{"compound": "orthorhombic SiS2", "system": "Rh-for-Si substitution, 6.25% Rh", "method": "rVV10", "net spin moment of the cell [μB]": 1, "largest spin moment on one atom [μB]": 0.401}